Relaxed structures from a DFT study of Ga on Al's site next to Y on Al's site in Al2O3 (R-3c)

They can include metastable forms and reference structures, such as a clean host or a free molecule. Learned potentials proposed many of the starting structures, and made any amorphous part.

A periodic cell (Al74GaO114Y), relaxed in DD-r2SCAN (32.2% exact exchange):
190
Lattice="4.7188 10.8976 -4.2966 7.0782 -9.5354 -4.2966 -11.797 -1.3622 -4.2966" pbc="T T T"
O -0.729 -1.479 -11.827
O 1.639 0.113 -11.801
O -0.895 1.361 -11.799
Al 0.001 -0.022 -10.988
Al -0.012 -2.745 -10.518
Al -2.355 1.368 -10.504
Al 2.359 1.362 -10.504
O -1.639 -5.342 -9.661
O -3.806 -4.09 -9.673
O 0.907 -4.101 -9.672
O -1.643 -2.845 -9.672
O 3.077 -2.847 -9.668
O -3.991 -1.258 -9.674
O 0.7 -1.277 -9.713
O 5.451 -1.255 -9.671
O -1.453 -0.008 -9.671
O 5.474 1.245 -9.713
O -3.978 1.252 -9.655
O -1.645 2.844 -9.668
O -3.807 4.09 -9.661
O 0.903 4.118 -9.713
O -1.646 5.351 -9.672
O 3.253 0.019 -9.597
O 0.749 1.259 -9.597
O 3.074 2.808 -9.597
Al -0.007 -5.455 -8.829
Al -4.72 -5.448 -8.835
Al -2.382 -1.385 -8.833
Al 2.322 -1.423 -8.835
Al 7.107 -1.37 -8.833
Al -4.707 2.723 -8.819
Al 4.789 2.723 -8.835
Al -0.035 2.786 -8.835
Al -2.362 6.819 -8.829
Al -2.363 -4.091 -8.361
Al 2.358 -4.132 -8.351
Al -4.718 0 -8.352
Al -0.079 -0.042 -8.383
Al 4.794 -0.048 -8.383
Al 9.442 -0.001 -8.361
Al -2.398 4.109 -8.351
Al 2.362 4.176 -8.383
Al -4.718 -8.169 -8.349
Al -4.724 8.172 -8.349
O 1.471 -0.399 -7.551
O 4.328 1.473 -7.551
O 1.278 3.012 -7.551
O -0.918 -9.535 -7.504
O -3.081 -8.288 -7.504
O -5.445 -6.695 -7.522
O -0.734 -6.717 -7.502
O 1.437 -5.478 -7.519
O -3.276 -5.441 -7.531
O -5.445 -4.197 -7.52
O -0.73 -4.213 -7.518
O 3.998 -4.203 -7.515
O 1.641 -2.723 -7.497
O -3.098 -2.625 -7.526
O 6.357 -2.616 -7.521
O -5.621 -1.371 -7.518
O -0.957 -1.397 -7.529
O 3.797 -1.362 -7.517
O 8.54 -1.37 -7.526
O -3.085 -0.112 -7.521
O 6.406 -0.13 -7.529
O -5.439 1.475 -7.513
O -0.719 1.478 -7.517
O 8.731 1.474 -7.518
O -3.28 2.725 -7.515
O 6.255 2.782 -7.497
O -5.438 3.977 -7.511
O -0.819 4.026 -7.497
O 3.998 3.969 -7.517
O 8.743 3.984 -7.519
O -7.801 5.556 -7.52
O -3.104 5.58 -7.519
O 1.628 5.613 -7.529
O -5.637 6.806 -7.522
O -0.925 6.824 -7.518
O -3.091 8.08 -7.502
Y 2.359 1.362 -6.991
Al -7.072 -6.804 -6.678
Al -2.379 -6.802 -6.691
Al 2.362 -6.821 -6.678
Al -4.722 -2.725 -6.684
Al -0.01 -2.743 -6.686
Al 4.723 -2.729 -6.68
Al 9.438 -2.727 -6.684
Al -7.072 1.37 -6.674
Al -2.366 1.359 -6.68
Al 7.098 1.362 -6.686
Al -4.729 5.45 -6.678
Al -0.011 5.466 -6.686
Al 4.719 5.455 -6.68
Al -2.342 9.547 -6.691
Al 2.382 -9.535 -6.222
Al 0.003 -5.457 -6.208
Al 4.719 -5.45 -6.202
Al -4.731 -5.43 -6.222
Al -7.075 -1.363 -6.2
Al -2.369 -1.366 -6.212
Al 2.342 -1.444 -6.182
Al 7.085 -1.369 -6.212
Al -9.44 2.728 -6.2
Al -4.721 2.723 -6.202
Al 4.797 2.75 -6.182
Al -0.062 2.779 -6.182
Al -2.368 6.812 -6.208
Al 2.36 6.82 -6.212
Al 7.078 6.812 -6.202
O 3.097 -8.062 -5.375
O 0.926 -6.81 -5.372
O 5.636 -6.811 -5.362
O 3.086 -5.56 -5.364
O 7.801 -5.558 -5.358
O -1.64 -5.549 -5.374
O -8.718 -3.974 -5.362
O -4.002 -3.967 -5.376
O 0.714 -3.993 -5.358
O 5.444 -3.981 -5.37
O 3.28 -2.758 -5.36
O -6.167 -2.722 -5.365
O -1.454 -2.727 -5.378
O -8.717 -1.471 -5.364
O -3.999 -1.471 -5.377
O 0.704 -1.498 -5.355
O 5.451 -1.484 -5.372
O -6.355 0.109 -5.358
O -1.652 0.107 -5.372
O -8.525 1.359 -5.364
O -3.811 1.361 -5.37
O 5.663 1.359 -5.355
O -6.357 2.61 -5.362
O -1.67 2.624 -5.36
O -3.999 4.193 -5.364
O 0.709 4.225 -5.355
O 5.466 4.22 -5.36
O -1.456 5.464 -5.358
O 3.278 5.463 -5.372
O 0.724 6.708 -5.378
O 5.443 6.705 -5.37
O 3.084 8.284 -5.377
O 0.924 9.535 -5.376
O 3.104 0.001 -5.335
O 0.808 1.397 -5.335
O 3.165 2.688 -5.335
Al 4.727 -8.176 -4.532
Al -2.368 -4.057 -4.537
Al 2.351 -4.097 -4.523
Al -9.438 0 -4.534
Al -4.718 -0.001 -4.539
Al -0.025 -0.004 -4.527
Al 4.733 -0.02 -4.527
Al -2.365 4.098 -4.523
Al 2.368 4.109 -4.527
Al 4.717 8.172 -4.539
Al 2.398 -6.789 -4.054
Al -4.721 -2.72 -4.064
Al -0.001 -2.726 -4.055
Al 4.716 -2.733 -4.053
Al -7.075 1.358 -4.053
Al -2.366 1.368 -4.053
Ga 2.359 1.362 -4.052
Al -0.001 5.449 -4.055
Al 4.726 5.451 -4.053
O 1.64 -5.334 -3.218
O -0.915 -4.084 -3.224
O 3.804 -4.091 -3.214
O -3.084 -2.816 -3.23
O 1.637 -2.839 -3.216
O -5.434 -1.254 -3.234
O -0.737 -1.258 -3.221
O 4.006 -1.267 -3.199
O -3.272 0.002 -3.223
O 1.41 -0.043 -3.2
O -0.742 1.249 -3.199
O 4.05 1.242 -3.2
O -5.436 1.251 -3.225
O -3.086 2.837 -3.214
O 1.617 2.886 -3.2
O -0.918 4.087 -3.216
O 3.812 4.103 -3.199
O 1.637 5.353 -3.222
Al -2.358 -1.36 -2.387
Al 2.362 -1.372 -2.377
Al -0.011 2.726 -2.377
Al -0.003 -0.004 -1.903
O 0.912 -1.363 -1.061
O -1.634 -0.111 -1.068
O 0.725 1.472 -1.068

A periodic cell (Al74GaO114Y, charge -2), relaxed in DD-r2SCAN (32.2% exact exchange):
190
Lattice="4.7188 10.8976 -4.2966 7.0782 -9.5354 -4.2966 -11.797 -1.3622 -4.2966" pbc="T T T"
O -0.734 -1.471 -11.819
O 1.637 0.112 -11.821
O -0.91 1.362 -11.818
Al 0.003 -0.009 -10.988
Al 0 -2.732 -10.515
Al -2.358 1.361 -10.509
Al 2.359 1.362 -10.516
O -3.79 -4.082 -9.663
O 0.907 -4.093 -9.668
O -1.633 -2.83 -9.668
O 3.078 -2.844 -9.681
O -3.979 -1.255 -9.684
O 0.708 -1.272 -9.718
O 5.45 -1.253 -9.68
O -1.452 -0.007 -9.68
O 3.275 -0.002 -9.681
O 5.466 1.249 -9.718
O -3.979 1.255 -9.662
O 0.719 1.25 -9.681
O -1.643 2.842 -9.681
O 3.082 2.838 -9.681
O -3.792 4.095 -9.664
O 0.903 4.109 -9.718
O -1.64 5.347 -9.668
O -1.642 -5.322 -9.643
Al 2.344 -1.388 -8.859
Al -0.016 2.749 -8.859
Al 4.748 2.725 -8.859
Al 0 -5.454 -8.831
Al -4.716 -5.439 -8.826
Al -2.366 -1.366 -8.833
Al 7.083 -1.366 -8.833
Al -4.701 2.732 -8.831
Al -2.364 6.813 -8.831
Al -4.718 -8.162 -8.358
Al -2.353 -4.09 -8.355
Al 2.356 -4.105 -8.352
Al -4.713 0.01 -8.359
Al -0.033 -0.01 -8.374
Al 4.743 -0.023 -8.374
Al 9.436 0.008 -8.355
Al -2.375 4.098 -8.352
Al 2.367 4.119 -8.374
Al -4.73 8.168 -8.358
O 3.821 -1.399 -7.565
O 1.572 -0.279 -7.627
O -0.763 1.476 -7.565
O 4.173 1.501 -7.627
O 1.331 2.864 -7.627
O 4.019 4.009 -7.565
O -0.917 -9.536 -7.525
O -3.081 -8.285 -7.525
O -5.446 -6.702 -7.51
O -0.726 -6.705 -7.521
O 1.441 -5.46 -7.518
O -3.267 -5.44 -7.522
O -5.433 -4.218 -7.511
O -0.72 -4.2 -7.518
O 3.996 -4.205 -7.526
O 1.635 -2.676 -7.515
O -3.077 -2.628 -7.52
O 6.36 -2.618 -7.528
O -5.544 -1.407 -7.527
O -0.936 -1.372 -7.529
O 8.532 -1.351 -7.52
O -3.088 -0.113 -7.528
O 6.374 -0.125 -7.529
O -5.429 1.49 -7.522
O 8.715 1.477 -7.518
O -3.28 2.728 -7.526
O 6.218 2.754 -7.515
O -5.426 3.99 -7.512
O -0.776 4.008 -7.515
O 8.725 3.978 -7.518
O -7.789 5.577 -7.511
O -3.09 5.567 -7.518
O 1.639 5.583 -7.529
O -5.63 6.808 -7.51
O -0.919 6.809 -7.518
O -3.085 8.067 -7.521
Ga 2.359 1.362 -6.921
Al -7.073 -6.813 -6.677
Al -2.369 -6.81 -6.692
Al 2.354 -6.815 -6.677
Al -4.703 -2.75 -6.674
Al -0.001 -2.723 -6.685
Al 4.727 -2.732 -6.677
Al 9.451 -2.698 -6.674
Al -7.067 1.375 -6.684
Al -2.371 1.358 -6.677
Al 7.076 1.361 -6.685
Al 0.001 5.448 -6.685
Al -4.72 5.454 -6.677
Al 4.72 5.46 -6.677
Al -2.354 9.542 -6.692
Al 2.365 -9.531 -6.218
Al 4.714 -5.451 -6.207
Al -4.726 -5.446 -6.218
Al -0.002 -5.45 -6.212
Al -7.056 -1.366 -6.183
Al -2.381 -1.378 -6.216
Al 2.376 -1.403 -6.218
Al 7.102 -1.373 -6.216
Al -9.447 2.746 -6.183
Al -4.719 2.729 -6.207
Al -0.045 2.73 -6.218
Al 4.745 2.759 -6.218
Al -2.36 6.813 -6.212
Al 2.356 6.837 -6.216
Al 7.082 6.808 -6.207
O 3.091 -8.066 -5.371
O 0.923 -6.81 -5.384
O 5.627 -6.798 -5.352
O -1.64 -5.551 -5.383
O 3.082 -5.575 -5.367
O -8.724 -3.988 -5.352
O -3.995 -3.982 -5.372
O 0.716 -3.993 -5.365
O 5.455 -4.003 -5.37
O 3.291 -2.82 -5.393
O -1.458 -2.738 -5.387
O -8.721 -1.476 -5.369
O -4 -1.488 -5.366
O 0.697 -1.495 -5.379
O 5.522 -1.545 -5.352
O -1.741 0.076 -5.352
O -8.519 1.359 -5.369
O -3.835 1.363 -5.37
O 5.664 1.351 -5.379
O -6.342 2.612 -5.352
O -1.729 2.645 -5.393
O -4.01 4.204 -5.367
O 0.716 4.23 -5.379
O 5.514 4.26 -5.393
O -1.458 5.462 -5.365
O 3.295 5.555 -5.352
O 0.716 6.717 -5.387
O 5.457 6.726 -5.37
O 3.07 8.294 -5.366
O 0.907 9.536 -5.372
O 7.794 -5.538 -5.327
O -6.148 -2.729 -5.346
O -6.335 0.105 -5.326
O 3.308 -0.33 -5.236
O 0.419 1.386 -5.236
O 3.349 3.03 -5.236
Al 4.723 -8.171 -4.535
Al -2.36 -4.08 -4.537
Al 2.357 -4.106 -4.534
Al -0.131 -0.066 -4.488
Al 4.84 -0.08 -4.488
Al -9.438 0 -4.548
Al -4.712 -0.008 -4.529
Al -2.376 4.098 -4.534
Al 2.367 4.232 -4.488
Al 4.708 8.171 -4.529
Y 2.359 1.362 -4.343
Al 2.376 -6.804 -4.056
Al 4.714 -2.752 -4.055
Al -4.726 -2.729 -4.058
Al 0.005 -2.735 -4.063
Al -7.069 1.355 -4.062
Al -2.381 1.379 -4.055
Al -0.012 5.449 -4.063
Al 4.744 5.458 -4.055
O 1.643 -5.335 -3.229
O -0.914 -4.081 -3.231
O 3.809 -4.108 -3.215
O 1.645 -2.856 -3.225
O -3.097 -2.833 -3.223
O -5.438 -1.262 -3.226
O -0.806 -1.307 -3.231
O 1.298 -0.162 -3.161
O -3.296 0.002 -3.214
O 4.21 1.205 -3.161
O -5.441 1.256 -3.214
O -3.103 2.841 -3.215
O 1.569 3.043 -3.161
O -0.937 4.089 -3.225
O 1.63 5.438 -3.231
O 4.067 -1.33 -3.109
O -0.827 1.229 -3.109
O 3.836 4.188 -3.109
Al -2.39 -1.364 -2.378
Al 2.364 -1.379 -2.388
Al -0.018 2.728 -2.388
Al -0.015 -0.019 -1.886
O 0.722 1.479 -1.073
O 0.898 -1.378 -1.03
O -1.65 -0.123 -1.049

A periodic cell (Al74GaO114Y, charge +1, net moment 1 μB), relaxed in r2SCAN:
190
Lattice="4.7594 10.9914 -4.332 7.1392 -9.6175 -4.332 -11.8986 -1.3739 -4.332" pbc="T T T"
O -0.726 -1.482 -11.919
O 1.649 0.115 -11.92
O -0.919 1.376 -11.924
Al -0.003 0.003 -11.08
Al -0.001 -2.746 -10.589
Al -2.374 1.376 -10.584
Al 2.373 1.38 -10.59
O 0.723 -1.266 -9.76
O -1.466 -0.018 -9.768
O 3.304 0.005 -9.755
O 0.722 1.255 -9.757
O 5.494 1.262 -9.76
O 3.128 2.859 -9.769
O -1.655 5.392 -9.755
O -1.646 -5.376 -9.732
O -3.838 -4.116 -9.737
O 0.909 -4.114 -9.739
O -1.65 -2.858 -9.746
O 3.112 -2.849 -9.735
O -4.035 -1.263 -9.75
O 5.485 -1.256 -9.745
O -4.029 1.259 -9.747
O -1.648 2.861 -9.746
O -3.834 4.119 -9.743
O 0.928 4.112 -9.748
Al -4.761 -5.49 -8.897
Al -0.004 -5.495 -8.898
Al -2.386 -1.381 -8.912
Al 2.365 -1.363 -8.943
Al 7.146 -1.331 -8.909
Al -4.755 2.747 -8.906
Al 0.001 2.742 -8.874
Al 4.768 2.749 -8.917
Al -2.375 6.868 -8.903
Al 4.784 0.003 -8.453
Al -4.759 -8.238 -8.408
Al -2.385 -4.126 -8.415
Al 2.349 -4.123 -8.423
Al -4.757 0.005 -8.427
Al -0.018 -0.014 -8.445
Al 9.527 0.006 -8.42
Al -2.376 4.128 -8.423
Al 2.392 4.117 -8.434
Al -4.761 8.241 -8.407
O -0.926 -9.616 -7.593
O -3.108 -8.355 -7.592
O -5.491 -6.759 -7.581
O -0.735 -6.764 -7.588
O -3.306 -5.5 -7.58
O 1.446 -5.499 -7.576
O -5.493 -4.238 -7.582
O -0.739 -4.243 -7.575
O 4.015 -4.223 -7.576
O 1.633 -2.653 -7.585
O -3.108 -2.643 -7.58
O 6.412 -2.621 -7.574
O -5.666 -1.383 -7.577
O -0.924 -1.386 -7.582
O 3.856 -1.379 -7.586
O 8.603 -1.357 -7.573
O -3.121 -0.131 -7.588
O 1.658 -0.15 -7.618
O 6.415 -0.106 -7.586
O -0.788 1.441 -7.633
O -5.495 1.485 -7.587
O 4.072 1.479 -7.608
O 8.796 1.489 -7.586
O -3.323 2.75 -7.594
O 1.53 2.692 -7.645
O 6.225 2.748 -7.577
O -5.488 4.012 -7.572
O 4.039 4.009 -7.58
O 8.796 4.01 -7.58
O -0.718 4.071 -7.62
O -7.859 5.615 -7.574
O -3.11 5.611 -7.573
O 1.665 5.622 -7.594
O -5.675 6.87 -7.568
O -0.927 6.892 -7.586
O -3.11 8.135 -7.58
Al 2.454 1.325 -6.823
Al -2.44 1.356 -6.773
Al 0.015 5.553 -6.763
Al -2.382 9.624 -6.754
Al -7.135 -6.875 -6.733
Al -2.382 -6.873 -6.741
Al 2.359 -6.871 -6.723
Al -4.751 -2.763 -6.738
Al -0.029 -2.773 -6.737
Al 4.778 -2.762 -6.722
Al 9.532 -2.719 -6.724
Al -7.121 1.392 -6.723
Al 7.149 1.376 -6.744
Al -4.762 5.497 -6.736
Al 4.766 5.496 -6.736
Al 2.382 -9.606 -6.26
Al -0.006 -5.508 -6.253
Al 2.335 -1.468 -6.299
Al -2.381 -1.379 -6.261
Al 7.154 -1.373 -6.261
Al 4.774 2.757 -6.261
Al -2.378 6.872 -6.257
Al 2.384 6.891 -6.255
Al -4.758 -5.508 -6.247
Al 4.731 -5.503 -6.244
Al -7.13 -1.39 -6.233
Al -4.765 2.749 -6.249
Al -9.53 2.789 -6.234
Al 7.146 6.854 -6.248
Y 0.037 2.697 -5.921
O 3.261 -0.017 -5.601
O -8.619 1.371 -5.452
O 3.106 -8.131 -5.407
O 0.922 -6.873 -5.414
O 5.678 -6.87 -5.427
O -1.65 -5.611 -5.417
O 3.1 -5.609 -5.399
O 7.857 -5.602 -5.413
O -8.782 -4.017 -5.412
O -4.033 -4.016 -5.416
O 0.725 -4.038 -5.407
O 5.49 -4.024 -5.423
O -6.215 -2.753 -5.417
O -1.463 -2.755 -5.413
O 3.302 -2.771 -5.42
O 0.73 -1.558 -5.406
O -8.787 -1.488 -5.418
O -4.029 -1.494 -5.415
O 5.504 -1.504 -5.41
O -6.432 0.106 -5.411
O -1.628 0.125 -5.427
O 1.18 1.001 -5.39
O -3.91 1.319 -5.433
O 5.682 1.369 -5.416
O -6.421 2.635 -5.414
O -1.958 2.644 -5.389
O 3.094 2.64 -5.44
O 5.493 4.234 -5.41
O -4.073 4.255 -5.404
O 0.88 4.504 -5.382
O -1.449 5.495 -5.418
O 3.345 5.537 -5.409
O 5.508 6.765 -5.404
O 0.724 6.858 -5.431
O 3.115 8.37 -5.414
O 0.931 9.646 -5.415
Al 4.755 -8.243 -4.57
Al -2.384 -4.129 -4.575
Al 2.376 -4.138 -4.562
Al -9.518 -0.001 -4.572
Al -4.786 -0.022 -4.576
Al 2.46 4.2 -4.554
Al 4.761 8.241 -4.565
Al -0.011 -0.127 -4.53
Al 4.836 -0.027 -4.548
Al -2.446 4.173 -4.547
Al 2.384 -6.874 -4.08
Al 0.006 -2.798 -4.084
Al 4.755 -2.765 -4.081
Al -4.75 -2.744 -4.094
Al -7.141 1.375 -4.083
Al -2.445 1.383 -4.093
Al 4.789 5.518 -4.087
Al 0.032 5.56 -4.084
Ga 2.387 1.396 -3.92
O -3.1 -2.849 -3.257
O -5.489 -1.264 -3.254
O 4.03 -1.262 -3.26
O -3.303 0 -3.251
O 4.097 1.245 -3.253
O -0.694 1.302 -3.348
O 1.572 2.941 -3.291
O -0.915 4.118 -3.304
O 3.84 4.124 -3.252
O 1.654 -5.394 -3.239
O -0.918 -4.128 -3.243
O 3.839 -4.129 -3.246
O 1.655 -2.879 -3.241
O -0.729 -1.283 -3.241
O 1.448 -0.08 -3.187
O -5.496 1.26 -3.244
O -3.137 2.868 -3.206
O 1.674 5.428 -3.207
Al -2.386 -1.371 -2.404
Al 2.397 -1.421 -2.375
Al -0.039 2.767 -2.378
Al 0.018 -0.022 -1.889
O 0.928 -1.39 -1.058
O -1.639 -0.092 -1.102
O 0.731 1.491 -1.107

A periodic cell (Al74GaO114Y), relaxed in r2SCAN:
190
Lattice="4.7594 10.9914 -4.332 7.1392 -9.6175 -4.332 -11.8986 -1.3739 -4.332" pbc="T T T"
O -0.736 -1.492 -11.924
O 1.653 0.114 -11.899
O -0.903 1.372 -11.896
Al 0.001 -0.022 -11.081
Al -0.012 -2.768 -10.603
Al -2.375 1.38 -10.588
Al 2.379 1.374 -10.588
O -3.839 -4.125 -9.753
O 0.914 -4.136 -9.751
O -1.657 -2.869 -9.752
O -4.025 -1.269 -9.754
O 0.706 -1.288 -9.792
O 5.52 1.255 -9.792
O 0.911 4.153 -9.792
O -1.66 5.397 -9.751
O -1.653 -5.388 -9.741
O 3.103 -2.871 -9.748
O 5.498 -1.265 -9.75
O -1.466 -0.008 -9.75
O 3.282 0.018 -9.678
O -4.013 1.263 -9.734
O 0.754 1.27 -9.678
O 3.102 2.833 -9.678
O -1.659 2.869 -9.748
O -3.84 4.125 -9.74
Al -4.76 -5.494 -8.91
Al -0.007 -5.502 -8.904
Al -2.402 -1.396 -8.908
Al 2.343 -1.434 -8.91
Al 7.168 -1.382 -8.908
Al -4.747 2.746 -8.894
Al 4.828 2.746 -8.91
Al -0.034 2.808 -8.91
Al -2.382 6.878 -8.904
Al -4.759 -8.239 -8.416
Al 2.378 -4.166 -8.417
Al -2.383 -4.126 -8.427
Al -4.759 0 -8.419
Al -0.079 -0.041 -8.45
Al 4.834 -0.048 -8.45
Al 9.523 -0.001 -8.427
Al -2.418 4.144 -8.417
Al 2.383 4.21 -8.45
Al -4.765 8.242 -8.416
O -0.926 -9.617 -7.567
O -3.108 -8.359 -7.567
O -5.491 -6.753 -7.584
O -0.74 -6.775 -7.564
O -3.304 -5.488 -7.592
O 1.449 -5.525 -7.58
O -5.491 -4.233 -7.582
O -0.736 -4.249 -7.58
O 4.032 -4.239 -7.577
O 1.655 -2.744 -7.559
O -3.124 -2.648 -7.588
O 6.412 -2.638 -7.582
O -5.669 -1.383 -7.58
O -0.964 -1.408 -7.59
O 3.83 -1.374 -7.579
O 8.613 -1.382 -7.588
O 1.486 -0.399 -7.614
O -3.112 -0.113 -7.582
O 6.459 -0.131 -7.59
O -5.486 1.488 -7.575
O -0.726 1.491 -7.579
O 4.361 1.486 -7.614
O 8.806 1.487 -7.58
O -3.308 2.749 -7.577
O 6.307 2.805 -7.559
O 1.29 3.034 -7.614
O -5.485 4.012 -7.573
O 4.034 4.004 -7.579
O 8.818 4.018 -7.58
O -0.825 4.06 -7.559
O -7.868 5.604 -7.582
O -3.13 5.628 -7.58
O 1.642 5.66 -7.59
O -5.685 6.864 -7.584
O -0.933 6.883 -7.58
O -3.118 8.149 -7.564
Y 2.379 1.374 -7.046
Al -7.133 -6.862 -6.735
Al -2.4 -6.86 -6.749
Al 2.382 -6.88 -6.735
Al -0.01 -2.766 -6.742
Al 4.764 -2.752 -6.737
Al 9.519 -2.75 -6.741
Al -4.762 -2.748 -6.741
Al -7.133 1.382 -6.731
Al -2.386 1.371 -6.737
Al 7.159 1.374 -6.742
Al -4.77 5.498 -6.735
Al -0.011 5.513 -6.742
Al 4.76 5.502 -6.737
Al -2.362 9.63 -6.749
Al 2.402 -9.617 -6.271
Al -4.772 -5.477 -6.271
Al 0.002 -5.504 -6.257
Al 4.76 -5.497 -6.25
Al -2.389 -1.377 -6.261
Al 7.146 -1.38 -6.261
Al -4.761 2.747 -6.25
Al -2.388 6.87 -6.257
Al 2.381 6.878 -6.261
Al 7.139 6.87 -6.25
Al 2.362 -1.455 -6.231
Al -7.135 -1.375 -6.248
Al -9.521 2.752 -6.248
Al -0.062 2.803 -6.231
Al 4.837 2.773 -6.231
O 3.123 -8.132 -5.419
O 0.934 -6.869 -5.416
O 5.684 -6.87 -5.406
O -1.655 -5.597 -5.418
O 3.112 -5.608 -5.408
O 7.868 -5.606 -5.402
O -8.793 -4.008 -5.406
O -4.037 -4.001 -5.42
O 0.72 -4.027 -5.402
O 5.491 -4.015 -5.414
O -1.466 -2.75 -5.422
O 3.308 -2.782 -5.404
O -6.219 -2.745 -5.409
O -8.792 -1.484 -5.409
O -4.033 -1.484 -5.421
O 0.71 -1.511 -5.399
O 5.497 -1.497 -5.416
O 3.133 0.001 -5.38
O -6.41 0.11 -5.402
O -1.666 0.108 -5.416
O -8.599 1.371 -5.409
O -3.843 1.373 -5.414
O 0.813 1.407 -5.38
O 5.711 1.371 -5.399
O -6.412 2.633 -5.406
O -1.684 2.646 -5.404
O 3.191 2.713 -5.38
O -4.034 4.23 -5.408
O 0.716 4.261 -5.399
O 5.513 4.256 -5.404
O -1.468 5.511 -5.402
O 3.306 5.51 -5.416
O 0.731 6.766 -5.422
O 5.49 6.763 -5.414
O 3.111 8.355 -5.421
O 0.932 9.617 -5.42
Al 4.767 -8.247 -4.572
Al -2.389 -4.093 -4.576
Al 2.372 -4.133 -4.562
Al -9.519 0 -4.574
Al -4.758 -0.001 -4.578
Al -0.025 -0.004 -4.566
Al 4.774 -0.02 -4.566
Al -2.386 4.133 -4.562
Al 2.389 4.144 -4.566
Al 4.758 8.242 -4.578
Al 2.418 -6.849 -4.085
Al 4.757 -2.757 -4.084
Al -4.762 -2.744 -4.095
Al -0.001 -2.749 -4.087
Al -7.136 1.37 -4.084
Al -2.386 1.38 -4.084
Ga 2.379 1.374 -4.083
Al -0.001 5.496 -4.087
Al 4.767 5.498 -4.084
O -0.922 -4.119 -3.25
O -3.111 -2.841 -3.256
O -5.481 -1.265 -3.261
O -5.483 1.261 -3.252
O 1.654 -5.38 -3.245
O 3.836 -4.126 -3.241
O 1.651 -2.864 -3.243
O -0.743 -1.269 -3.248
O 4.041 -1.278 -3.225
O -3.301 0.001 -3.25
O 1.42 -0.046 -3.227
O -0.748 1.26 -3.225
O 4.088 1.253 -3.227
O -3.113 2.861 -3.241
O 1.629 2.914 -3.227
O -0.927 4.123 -3.243
O 3.844 4.139 -3.225
O 1.652 5.399 -3.248
Al -2.379 -1.372 -2.409
Al 2.383 -1.385 -2.399
Al -0.012 2.749 -2.399
Al -0.004 -0.004 -1.916
O 0.92 -1.375 -1.07
O -1.648 -0.112 -1.077
O 0.731 1.485 -1.077
